Simulation summary

When BaMg2Pt2 [I4/mmm] is calculated with r²SCAN, the bulk modulus is 70 GPa.
When rhombohedral CuSc2SbO6 [R3, No. 146] is calculated with r²SCAN, the calculated least direct gap with spin-orbit coupling is 1.22 eV.
We ran r²SCAN on half-Heusler HfRuSb and found that its interband ε2 (0.5 eV) is 11, its interband ε2 (0.75 eV) is 1.8, its interband ε2 (1 eV) is 1.1, its interband ε2 (1.25 eV) is 1.5, its interband ε2 (1.5 eV) is 5.1 and its interband ε2 (2 eV) is 9.7.
When Y2RhAl [P21/m] is calculated with r²SCAN, the absorption of a small sphere in water (400 to 700 nm) is 22 μm²/μm³ and the absorption of a small sphere in water (700 to 1350 nm) is 4.9 μm²/μm³.
We ran r²SCAN on BaNiPdSb2 [I-4m2] and found that its nearest neighbours (Ni–Sb) is 2.62 Å, its nearest neighbours (Pd–Sb) is 2.62 Å and its nearest neighbours (Ba–Ni) is 3.62 Å.
When hexagonal Zr2Zn2InAl [P-6m2, No. 187] is calculated with r²SCAN, the mean Bader charge (Zr) is 1.18 e, the mean Bader charge (Zn) is -0.89 e, the mean Bader charge (In) is -0.68 e and the mean Bader charge (Al) is 0.10 e.
We ran r²SCAN on orthorhombic platinum monosilicide and found that its electrons per atom (filled shells, Pt 5d) is 8.9, its band centre from the Fermi level (filled shells, Pt 5d) is -5.14 eV, its electrons per atom (filled shells, Si 3p) is 2.7 and its band centre from the Fermi level (filled shells, Si 3p) is -5.33 eV.
We ran r2SCAN+rVV10 on RbBiCl4 [C2/c] and found that its nearest neighbours (Bi–Cl) is 2.62 Å and its nearest neighbours (Rb–Cl) is 3.23 Å.